Calculated properties

Within HSE12s, MgScInSi in Pmmm, #47 is found to have a wavenumber of the lowest-lying optical phonon at the Brillouin zone centre (negative if imaginary) of 125.0 cm⁻¹.
cubic TiC (uniaxially strained by -1.5% along [001]) was studied in PET-MAD-S 1.6 (machine-learned potential), where its wavenumber of the lowest-lying optical phonon at the Brillouin zone centre (negative if imaginary) equals 460.6 cm⁻¹.
YZnPS in R-3m was studied in HSE06+D3(BJ), where its wavenumber of the lowest-lying optical phonon at the Brillouin zone centre (negative if imaginary) equals 50.37 cm⁻¹.
W2SO5 in P4mm, #99 (ε_biax = +0.5% in the (110) plane) was studied in DFT-HSE06 (remark: doubtful: two programs disagree under PBEsol), where its wavenumber of the lowest-lying optical phonon at the Brillouin zone centre (negative if imaginary) equals -43.49 cm⁻¹.
Within MACE-MPA-0 (machine-learned potential), Nb2Zn in P4/nmm is found to have a wavenumber of the lowest-lying optical phonon at the Brillouin zone centre (negative if imaginary) of 69.05 cm⁻¹.
Within DFT-PBEsol, Mg2Zn2HfSnO8 in C2/m, #12 is found to have a wavenumber of the lowest-lying optical phonon at the Brillouin zone centre (negative if imaginary) of 77.79 cm⁻¹.
Within DFT-r2SCAN, CaO3 in Aea2, #41 is found to have a wavenumber of the lowest-lying optical phonon at the Brillouin zone centre (negative if imaginary) of 91.90 cm⁻¹, an average electronic part of the relative permittivity of 3.008 and an orientationally averaged refractive index in the long-wavelength limit of 1.734.
Within DFT-PBEsol, MgSc2O in R3m, #160 is found to have a wavenumber of the lowest-lying optical phonon at the Brillouin zone centre (negative if imaginary) of 112.2 cm⁻¹.
Within rVV10, AsF3 in Pna2_1, #33 is found to have a wavenumber of the lowest-lying optical phonon at the Brillouin zone centre (negative if imaginary) of 32.97 cm⁻¹.
Mg2ScAu in P4mm was studied in PET-OMat-S (machine-learned potential), where its wavenumber of the lowest-lying optical phonon at the Brillouin zone centre (negative if imaginary) equals 108.9 cm⁻¹.
Within optB88-vdW, ZrTiGe2O8 in Immm (at 5 GPa) is found to have a wavenumber of the lowest-lying optical phonon at the Brillouin zone centre (negative if imaginary) of -38.41 cm⁻¹.
Within r²SCAN+D3(BJ), In2SSe2 in R-3m, #166 is found to have a wavenumber of the lowest-lying optical phonon at the Brillouin zone centre (negative if imaginary) of -112.6 cm⁻¹.
Within PET-OMat-S (machine-learned potential), Ag2SnTe3 in Imm2, #44 (remark: metallic, and in good metals electrons carry most of the heat; the lattice part leaves out scattering by electrons, so may be too high) is found to have a wavenumber of the lowest-lying optical phonon at the Brillouin zone centre (negative if imaginary) of 26.07 cm⁻¹, an orientation-averaged phonon thermal conductivity at room temperature of 1.244 W m-1 K-1 and an average lattice thermal conductivity of the isotopically pure crystal at room temperature of 1.248 W m-1 K-1.
Nb3WO8 in Pm-3m, #221 was studied in DFT-r2SCAN, where its wavenumber of the lowest-lying optical phonon at the Brillouin zone centre (negative if imaginary) equals -141.4 cm⁻¹.
Within DFT-HSE06, TaRuAl in Imma is found to have a wavenumber of the lowest-lying optical phonon at the Brillouin zone centre (negative if imaginary) of -117.0 cm⁻¹.
Ti2TaNbC4 in Pmm2, #25 was studied in DFT-PBEsol, where its wavenumber of the lowest-lying optical phonon at the Brillouin zone centre (negative if imaginary) equals 150.7 cm⁻¹, its electron-phonon interaction constant lambda equals 0.522 and its electron mean free path at room temperature equals 6.422 nm.
Within PET-OMAD-S+D3(BJ) (machine-learned potential), MgHg6Se5Te2 in R3m is found to have a wavenumber of the lowest-lying optical phonon at the Brillouin zone centre (negative if imaginary) of 10.53 cm⁻¹.
GeNb3C3Sn in R3m, #160 was studied in DFT-r2SCAN, where its wavenumber of the lowest-lying optical phonon at the Brillouin zone centre (negative if imaginary) equals -28.93 cm⁻¹.
Within DFT-HSE06, MnCoPtNi in Pmmm, #47 (ε_biax = +1.5% in the (001) plane) is found to have a wavenumber of the lowest-lying optical phonon at the Brillouin zone centre (negative if imaginary) of 140.5 cm⁻¹.
Within DFT-PBEsol, Cu2AlBSe4 in I-4, #82 is found to have a wavenumber of the lowest-lying optical phonon at the Brillouin zone centre (negative if imaginary) of 65.67 cm⁻¹, an average electronic part of the relative permittivity of 9.118 and an orientationally averaged refractive index in the long-wavelength limit of 3.020.
Within DFT (LDA), Al2Sn2Se3S in Fmm2, #42 is found to have a wavenumber of the lowest-lying optical phonon at the Brillouin zone centre (negative if imaginary) of 54.85 cm⁻¹.
rhombohedral Bi (ε_biax = +1.6% in the (11-20) plane) was studied in PET-OMat-S (machine-learned potential), where its wavenumber of the lowest-lying optical phonon at the Brillouin zone centre (negative if imaginary) equals 79.41 cm⁻¹.
Within DFT-r2SCAN, SrAg2Ga in R-3m, #166 is found to have a wavenumber of the lowest-lying optical phonon at the Brillouin zone centre (negative if imaginary) of 43.16 cm⁻¹.
Within DFT (LDA), AgSc3As2Se2 in P-4m2, #115 is found to have a wavenumber of the lowest-lying optical phonon at the Brillouin zone centre (negative if imaginary) of 15.91 cm⁻¹.
stannite Cu2ZnGeS4 in I-42m, #121 (uniaxially strained by +1.6% along [001]) was studied in MACE-MPA-0+D3(BJ) (machine-learned potential), where its wavenumber of the lowest-lying optical phonon at the Brillouin zone centre (negative if imaginary) equals 73.65 cm⁻¹.
Y3PBi2 in P-3m1, #164 was studied in DFT-HSE06, where its wavenumber of the lowest-lying optical phonon at the Brillouin zone centre (negative if imaginary) equals 72.30 cm⁻¹.
γ-TiAl in P4/mmm was studied in DFT-r2SCAN, where its wavenumber of the lowest-lying optical phonon at the Brillouin zone centre (negative if imaginary) equals 318.4 cm⁻¹.
Within PET-OMAD-S (machine-learned potential), Hf2Pt2GaSb in I-42d, #122 is found to have a wavenumber of the lowest-lying optical phonon at the Brillouin zone centre (negative if imaginary) of 94.93 cm⁻¹, an orientation-averaged phonon thermal conductivity at room temperature of 11.98 W m-1 K-1, a phonon thermal conductivity perpendicular to the c-axis at room temperature of 12.40 W m-1 K-1, a κ_L along the c axis at room temperature of 11.14 W m-1 K-1 and an average lattice thermal conductivity of the isotopically pure crystal at room temperature of 12.07 W m-1 K-1.
TiNi3 in Pm-3m, #221 (fixed TiRh3 cell) was studied in DFT-PBEsol, where its wavenumber of the lowest-lying optical phonon at the Brillouin zone centre (negative if imaginary) equals 126.1 cm⁻¹.
Within DFT-HSE06, antiperovskite Mn3AgN in Pm-3m (remark: not the ground state) is found to have a wavenumber of the lowest-lying optical phonon at the Brillouin zone centre (negative if imaginary) of 146.1 cm⁻¹.
Within DFT-HSE06, Ag2SnGeBr6 in R3, #146 (uniaxially strained by -1.5% along [0001]) is found to have a wavenumber of the lowest-lying optical phonon at the Brillouin zone centre (negative if imaginary) of 22.62 cm⁻¹.
Within DFT-PBEsol, Lu2S3 in R-3, #148 is found to have a wavenumber of the lowest-lying optical phonon at the Brillouin zone centre (negative if imaginary) of 68.60 cm⁻¹, an average electronic part of the relative permittivity of 6.360, an orientationally averaged refractive index in the long-wavelength limit of 2.522 and an extraordinary minus ordinary refractive index of -0.143.